Computed values

## In3Au3Sr (Pmmn)
r2SCAN+rVV10 results
bulk modulus: 78 GPa

## Zr2ZnAl3 (R-3m), (10-11) surface
RPBE results
remark: on the Zr side of (10−11), next to Zr
barrier to splitting adsorbed CO2 in RPBE: 0.28 eV

## Rh2Ca3Sb3 (Cmcm)
r2SCAN results
density: 6.02 g/cm³
energy above competing phases: 33 meV/atom
cohesive energy: 4.04 eV/atom
states at Fermi level: 0.45 per eV per atom

## C15 Al2Sc (Fd-3m), (110) face
r2SCAN+rVV10 results
surface energy: 1.66 J/m2

## Zn2HgMgS4 (I-4)
HSE06 results
computed band gap: 2.61 eV

## Au2Zr (I4/mmm)
r2SCAN results
mean energy of a set of vacancies: 1.03 eV

## BeDyGe (P-6m2)
r2SCAN results
density: 7.58 g/cm³
energy above competing phases: -68 meV/atom
states at Fermi level: 0.39 per eV per atom

## MnRhAl2 (I4/mmm)
r2SCAN+rVV10 results
density: 6.49 g/cm³
energy above competing phases: 56 meV/atom
cohesive energy: 4.88 eV/atom
states at Fermi level: 0.39 per eV per atom

## NbSi (Pnma)
r2SCAN+rVV10 results
shear modulus: 104 GPa
Young's modulus: 267 GPa

## NdNi4In (F-43m)
r2SCAN results
remark: 4f levels left out
computed band gap: 0.00 eV

## SnGaCa2 (Amm2)
r2SCAN results
volume: 28.3 Å³/atom

## Ga2NiCo (Fm-3m), pair: Co Ni
a learned potential results
cost of the cheapest exchange of two atoms by a learned potential, in cells that it relaxed and DFT didn't: -0.18 eV
height of the lowest other order in the smallest cells, or in any if it lies clearly below the crystal, by a learned potential, in cells that it relaxed and DFT didn't: -20 meV per atom

## UPr3N4 (P2/c)
r2SCAN+rVV10 results
remark: 4f moments left out
largest atomic moment: 0.90 μB
magnetisation: 0.00 T
size of the spin polarisation at Fermi level: 0.00 %
lead of parallel spins over the best other order: -27 meV per magnetic atom

## AlCd2CuTe4 (Pmn2_1)
r2SCAN+rVV10 results
energy of formation: -0.45 eV/atom

## MoSc2O6 (P4_2/mnm)
r2SCANh results
computed band gap: 2.93 eV

## Zn23Gd6 (Fm-3m), (111) face
r2SCAN results
surface energy: 1.25 J/m2

## RbFeBP2O9H (P2_1/c)
r2SCAN+U results
bulk modulus: 42 GPa

## Sn3In8NiMg4As16 (I-4m2)
r2SCAN+rVV10 results
volume: 27.0 Å³/atom

## Cd5Te4S (R3m), (11-20) face
r2SCAN results
surface energy: 0.24 J/m2

## HgMg2Se3 (Cmc2_1)
r2SCAN+rVV10 results
net moment: 0.00 μB/atom

## In4CdAs4Se (R3m), Cu interstitial defect
a hydrogen-like model (on r2SCAN+rVV10's band mass) results
remark: a hydrogen-like estimate
defect's donor level, below the conduction-band bottom: 0.00 eV
defect's deepest level, from the nearer band edge: 0.00 eV

## Sr16HgCo7Te8O48 (P-1)
r2SCAN+U results
energy of formation: -2.21 eV/atom

## calcium metagermanate perovskite (Pnma), substitutional F impurity at the O site
the study of a defect (r2SCAN, against HSE06's band edges) results
defect's formation energy in mid-gap, under the growth that favours it: -0.21 eV

## Au2BeSiSe4 (I-4)
r2SCAN+rVV10 results
computed band gap: 0.78 eV